DFT results

Formula; Space group; Case; Functional; Remark; ΔEf [eV]
Pd12CuSn3; P4/mmm; neutral Pd vacancy (site 3 of 5), 32-atom cell, from the pure elements; DFT-HSE06; doubtful: it includes the strain energy of another functional's geometry; 1.1
LaAlGeO₅; #15; neutral V_Ge center, 48-site supercell, all Δμ = 0 relative to the elemental phases; MACE-MPA-0+D3(BJ) (machine-learned potential); -; 7.5
Mg₃Y₃Au₂Al; #189; neutral V_Mg center, 27-site supercell, all Δμ = 0 relative to the elemental phases; WC; doubtful: it includes the strain energy of another functional's geometry; 0.5
La₈Ge₅Te; #82; neutral V_La center (9-fold site), 28-site supercell, all Δμ = 0 relative to the elemental phases; PET-OMat-S (machine-learned potential); -; 2.0
LaPd₆Cu₆; #12; neutral V_Pd center (site 3 of 3), 26-site supercell, all Δμ = 0 relative to the elemental phases; DFT-r2SCAN; -; 1.7
WRuCo₂; #123; neutral Bᵢ center, 32-site supercell, all Δμ = 0 relative to the elemental phases; DFT-PBEsol; -; -0.3
Si₂Te; -; neutral Si_Te center in a sheet, in the silicon-rich limit, using a cell of 24 atoms; DFT-r2SCAN; -; 1.5
MgZn₂S₂Se; #8; neutral V_Zn center (next to 2 S and 2 Se), 36-site supercell, all Δμ = 0 relative to the elemental phases; r2SCAN+rVV10; -; 4.4
Cd4SSe3; Amm2; neutral S interstitial, 32-atom cell, from the pure elements; DFT-PBEsol; -; 1.2
Hf₂Cu₃Ga; #69; neutral Hf_Cu center (site 2 of 2), 36-site supercell, all Δμ = 0 relative to the elemental phases; PET-OMat-S (machine-learned potential); -; 0.6
Ba5Au2O8; I4/mmm; neutral O vacancy, 30-atom cell, from the pure elements; r2SCAN+rVV10; doubtful: it includes the strain energy of another functional's geometry; 2.7
In₂Ga₅As₆Sb; #8; neutral V_As center (site 4 of 6), 42-site supercell, all Δμ = 0 relative to the elemental phases; BEEF-vdW; doubtful: it includes the strain energy of another functional's geometry; 2.1
Ta₂NbWS₈; #187; neutral V_S center (site 3 of 4), 36-site supercell, all Δμ = 0 relative to the elemental phases; DFT-r2SCAN; doubtful: it includes the strain energy of another functional's geometry; 2.7
La₄SnSbSe₂; #10; neutral V_Sb center, 32-site supercell, all Δμ = 0 relative to the elemental phases; SevenNet-l3i5 (machine-learned potential); -; 3.3
ZnBi₂MnO₆; #146; neutral Hᵢ center, 30-site supercell, all Δμ = 0 relative to the elemental phases; DFT-PBEsol; -; 0.5
Mg₃CdSn₂O₆; #6; neutral Mgᵢ center, 24-site supercell, all Δμ = 0 relative to the elemental phases; DFT (LDA); doubtful: it includes the strain energy of another functional's geometry; -1.3
Ge₇S₂Se₃Te₂; #8; neutral Fᵢ center, 42-site supercell, all Δμ = 0 relative to the elemental phases; DFT-HSE06; doubtful: it includes the strain energy of another functional's geometry; -2.2
CoAl₆Si₂; #157; neutral V_Si center, 27-site supercell, all Δμ = 0 relative to the elemental phases; r2SCAN+rVV10; doubtful: it includes the strain energy of another functional's geometry; 1.4
Sc3RhZn8; Cm; neutral Sc vacancy (next to 3 Rh, 1 Sc and 12 Zn), 36-atom cell, from the pure elements; r2SCAN+SOC; doubtful: it includes the strain energy of another functional's geometry; 3.3
CuSnSbSe₃; #11; neutral Snᵢ center, 24-site supercell, all Δμ = 0 relative to the elemental phases; PET-OMat-S (machine-learned potential); -; 0.7
Ca₃Mg₄La; #123; neutral Caᵢ center, 32-site supercell, all Δμ = 0 relative to the elemental phases; r2SCAN-L; doubtful: it includes the strain energy of another functional's geometry; 2.1
Hf2TaSSe5; -; neutral Se vacancy (site 1 of 5) in a sheet, 27-atom cell, from the pure elements; r2SCAN+D3(BJ)+SOC; doubtful: it includes the strain energy of another functional's geometry; 3.3
SnGe₇Se₇Te; #6; neutral Cuᵢ center, 32-site supercell, all Δμ = 0 relative to the elemental phases; MACE-MPA-0 (machine-learned potential); doubtful: it includes the strain energy of another functional's geometry; 0.5
La₁₂In₃Al; #123; neutral V_La center (site 5 of 5), 32-site supercell, all Δμ = 0 relative to the elemental phases; DFT-PBEsol; -; 1.5